Compound & Case & Functional & Remark & Log10 of the forward rate constant in s⁻¹ (200 °C) & Log10 of the forward rate constant in s⁻¹ (300 °C) & Log10 of the forward rate constant in s⁻¹ (400 °C) \\
\hline
reaction Co(CH3C(O)CHC(CH2)O)(acac)* → Co(acac)* + CH3C(O)CHC(CH2)O* on Al/Co-terminated CoAl(110) & acac: acetylacetonate & harmonic transition-state theory on r2SCAN+rVV10//rev-vdW-DF2 & the same calculation in rev-vdW-DF2 missed its lab check on barriers; the program warned about an electronic state; the energy of spin polarization is rev-vdW-DF2's; may be too high, as its change with spin is borrowed; the barrier may be far too high, as the path may not begin at the reactant's lowest pose; DFT didn't follow the whole path; the slab's lower magnetic state isn't used & 1.8 & 3.9 & 5.3 \\